According to HSE06 on r2SCAN geometries, an O atom (bonded to 4 Zn; 3.33 Å from the defect) at an O vacancy (charge 0; the missing O was bonded to 1 Ga and 3 Zn; nearest metals Ga at 1.4 Å, Zn at 1.6 Å, Zn at 2.2 Å, Zn at 2.3 Å and Zn at 3.2 Å) in amorphous Ga-Zn oxide (Ga:Zn = 1:2) (remark: such values missed their lab check; a learned potential made the glass; the sign means little, as η is near 1) has a quadrupole coupling C_Q of ¹⁷O of -2.01 MHz. At the r²SCAN level, Ti_Zn in sphalerite (ZnS) (overall spin moment 0 μB when the defect charge is +2, 1 μB when it is +1) (remark: such values missed their lab check) shows a relaxation energy (charge +2, from the geometry of charge +1) of 0.38 eV, a Huang Rhys factor (charge +2, from the geometry of charge +1) of 13, an effective phonon energy (charge +2, along the +2/+1 configuration coordinate) of 28 meV, a relaxation energy (charge +1, from the geometry of charge +2) of 0.41 eV, a Huang Rhys factor (charge +1, from the geometry of charge +2) of 13 and an effective phonon energy (charge +1, along the +2/+1 configuration coordinate) of 29 meV. According to r2SCAN ΔSCF, an In atom (neighbours O at 2.09, 2.15, 2.21, 2.24, 2.26 and 2.45 Å; nearest metal In at 3.15 Å; 2.52 Å from the defect) at an O vacancy (charge +2; the missing O was bonded to 3 In; nearest metals In at 2.3 Å, In at 2.5 Å, In at 3.2 Å, In at 3.6 Å and In at 3.7 Å) in amorphous indium zinc oxide with an atomic In:Zn ratio of 5:1 (remark: not checked against measurements; a learned potential made the glass; includes a lasting rearrangement of the glass; without the cell's charged background, about 0.2 eV higher per unit of positive charge) has a core-level In 3d binding-energy shift (relative to its element's mean in the defect-free film) of 0.29 eV. According to DD-PBE0 on HSE06 geometries, the F_i–Nb_Zr center in m-ZrO2 (charge -1, spin 1/2, about C1 symmetry, nucleus: Zr with 7 O at 2.05 to 2.30 Å, 3.38 Å from the atom with the most spin) (remark: hardly checked against measurements for such a metal; the isotropic part is numerically unsure by about 3 MHz; the isotropic part lacks core polarization) has an isotropic ⁹¹Zr hyperfine coupling a of -5.30 MHz. At the DD-RSH-CAM level, K_i in ordered Ga0.25Al0.75P (P-43m, no. 215) (ordered alloy) (remark: a lower state may be missing; this method missed its lab check) shows a highest stable charge of 1 e and a lowest stable charge of 0.00 e. According to r2SCAN ΔSCF, a Ga atom (with a share of the trapped electrons; neighbours O at 1.87, 1.91 and 1.97 Å; nearest metal Ga at 2.40 Å; 1.56 Å from the defect) at an O vacancy holding one H (charge -1; as H on metal; the missing O was bonded to 3 Ga; nearest metals Ga at 1.6 Å, Ga at 1.7 Å, Ga at 2.1 Å, Ga at 3.2 Å and Ga at 3.6 Å) in amorphous Ga-Zn oxide (Ga:Zn = 5:1) (remark: not checked against measurements; a learned potential made the glass; metals trap two of the electrons; without the cell's charged background, about 0.2 eV higher per unit of positive charge) has a core-level Ga 2p binding-energy shift (relative to its element's mean in the defect-free film) of -0.25 eV. According to HSE06 ΔSCF on r2SCAN geometries, an In atom (neighbours O at 2.08, 2.08, 2.12, 2.18 and 2.18 Å; nearest metal In at 3.24 Å; 2.55 Å from the defect) at interstitial H (charge +1; as a hydroxyl; nearest metals In at 2.5 Å, In at 2.6 Å, In at 2.7 Å, In at 2.8 Å and In at 3.0 Å) in glassy In2O3 (remark: not checked against measurements; a learned potential made the glass; without the cell's charged background, about 0.2 eV higher per unit of positive charge) has a core-level In 3d binding-energy shift (relative to its element's mean in the defect-free film) of 0.33 eV. At the RPBE on rescaled rev-vdW-DF2 geometries level, C migration toward the interior of rhodium at its stepped (211) surface (1.4 C atoms/nm², from the lowest-energy site within 2.15 Å below the surface to the lowest-energy site at a depth of 2.15–4.3 Å) (remark: the same calculation in rev-vdW-DF2 missed its lab check) shows an overall barrier (without zero-point energy) of 1.88 eV. At the r2SCAN + harmonic transition-state theory level, an additional N atom in a-W64B20N16 (mean across supercells, quantum tunneling not included) (remark: not checked against measurements; a site's energy may be too low, if the glass itself settled; a most stable site has a host atom moved to another place, and a lower one may have been missed; a cell of the glass isn't fully settled; the settled glass's own saddles weren't calculated, which makes the barrier unsure; exchange with the host's own atoms wasn't searched, and may be easier; for H in metallic glasses such barriers are mostly above the measured ones; a learned potential made the glass; may be off by several orders of magnitude) shows a log10 of the diffusivity in m²/s (25 °C) of -48.4, a log10 of the diffusivity in m²/s (100 °C) of -40.0 and a log10 of the diffusivity in m²/s (400 °C) of -25.2. At the HSE06 on r2SCAN geometries level, an H atom (of a hydroxyl; nearest O at 0.989 and 1.85 Å; its O has Ga at 1.90 Å (which has 4 O), In at 2.24 Å (6 O), In at 2.57 Å (4 O)) at interstitial H (charge -1; as a hydroxyl; nearest metals Ga at 2.4 Å, Ga at 2.8 Å, Zn at 2.8 Å, In at 2.9 Å and In at 3.1 Å) in amorphous multicomponent oxide with In, Ga and Zn cations in a mole ratio of 2:3:1 (remark: such values missed their lab check, which had only other elements; a learned potential made the glass; it may ionize in a larger cell; metals trap two of the electrons, and in HSE06 such forms are almost never as stable as charge +1; includes a lasting rearrangement of the glass) shows a quadrupole coupling C_Q of ²H of 0.228 MHz and a field-gradient asymmetry η of 0.08. According to PBEsol on r2SCAN geometries, La_Si in Pd2Si (P-62m, no. 189) (most favorable crystallographically distinct site, rich conditions limited only by the pure elements or spontaneous vacancies, no other intermetallics or compounds included) (remark: not checked against measurements) has a solution energy (Pd-rich, La from bulk La) of -1.01 eV and a solution energy (Si-rich, La from bulk La) of 1.28 eV. According to r²SCAN, H_i in a-Sn-Zn-O (Sn:Zn = 1:1) (+1 charge state, Zn–OH–Sn hydroxyl, d(Zn–O) = 1.94 Å, d(Sn–O) = 2.11 Å, d(H···O) = 1.75 Å to the next O) (remark: a learned potential made the glass; this method's wavenumbers just missed their lab check) has a harmonic O-H stretch wavenumber of 3346 cm-1, a O-H bond length of 0.984 Å and a Bader charge of H of 0.62 e.